{"formula": "Ti3Mo5", "sg": "Im-3m", "case": "on the lattice of V3Mo5", "xc": "r2SCAN meta-GGA", "bulk modulus B [GPa]": 257}
{"formula": "orthorhombic CdGeAs2 (cadmium germanium arsenide)", "sg": "Ama2, orthorhombic", "xc": "MACE-MPA-0 (machine-learned potential)", "lowest zone-centre optic mode frequency (negative when imaginary) [cm⁻¹]": 19.22}
{"formula": "rhombohedral CoNi3Si4", "sg": "R3, rhombohedral", "case": "under biaxial strain of +1% in the (11-20) plane", "xc": "MACE-MPA-0 (machine-learned potential)", "mean atomic volume [Å^3/atom]": 11.2}
{"formula": "GaSCl", "sg": "R3m", "case": "on the lattice of AlSCl", "xc": "HSE06+D3", "theoretical VBM–CBM gap [eV]": 4.01}
{"formula": "orthorhombic In3Al2P2As3", "sg": "Imm2, orthorhombic", "xc": "HSE06 hybrid DFT", "theoretical VBM–CBM gap [eV]": 1.49}
{"formula": "quartz (silica)", "sg": "P3_221, trigonal", "case": "under +1.5% shear between [0001] and [11-20]", "xc": "vdW-DF-C09", "average electron effective mass [m_e]": 1.32, "observed": "SiO2 (amorphous): electron mass = 0.5 m_e (film, tunnelling effective mass, thermally grown thin oxide, Fowler-Nordheim tunnelling)"}
{"formula": "cubic YSn3", "sg": "Pm-3m, cubic", "case": "using the USn3 cell parameters", "xc": "r2SCAN meta-GGA", "electronic DOS in a window of about ±0.2 eV centered on the Fermi energy [states/eV per atom]": 0.518, "Fermi velocity averaged over the Fermi surface [10⁵ m/s]": 7.820, "Voigt–Reuss–Hill shear modulus [GPa]": 19.29, "Hill Young's modulus EH [GPa]": 52.76, "single-crystal elastic constant C11 [GPa]": 79.37, "single-crystal elastic constant C12 [GPa]": 60.05}
{"formula": "YMn3Ga9", "sg": "C2/m", "case": "+1.5% uniaxial strain along [001]", "xc": "PBEsol+DMFT", "largest paramagnetic-state d-shell local moment at long times [Bohr magnetons]": 1.630, "largest instantaneous d-electron local moment [Bohr magnetons]": 2.466, "quasiparticle mass enhancement": 2.689}
{"formula": "tetragonal Ca3Hf2Se7", "sg": "I4/mmm, tetragonal", "xc": "HSE06 hybrid DFT", "volumetric mass density [g/cm3]": 5.220, "average nearest-neighbor distance ⟨dNN⟩ [Å]": 2.691, "unit-cell parameter a [Å]": 5.144, "lattice parameter c [Å]": 24.76, "average Ca-site bond length (first coordination sphere) [Å]": 3.470}
{"formula": "trigonal CuSbF6 (copper(I) hexafluoroantimonate)", "sg": "P-31c, trigonal", "xc": "r2SCAN+D3(BJ)", "volumetric mass density [g/cm3]": 4.641, "average nearest-neighbor distance ⟨dNN⟩ [Å]": 1.960, "unit-cell parameter a [Å]": 5.040, "lattice parameter c [Å]": 9.737, "smallest separation between any copper atom and another atom [Å]": 2.108}
{"formula": "η2-AlCu", "xc": "DFT-LDA", "electronic DOS in a window of about ±0.2 eV centered on the Fermi energy [states/eV per atom]": 0.211}
{"formula": "hexagonal GeI2 (germanium diiodide)", "sg": "P6_3mc, hexagonal", "case": "using the GeAt2 cell parameters", "xc": "DFT (PBEsol)", "average electron effective mass [m_e]": 0.30}